DFT results

| Crystal | Symmetry | Method | Formation energy per atom [eV per atom] |
|---|---|---|---|
| tetragonal ZrIn3 | I4/mmm, #139 | r2SCAN | -0.3 |